At the GGA-PBEsol level, HfAs in P6₃/mmc shows a square-wire resistivity ρ (w = 8 nm, T = 300 K) of 34.9 μΩ-cm.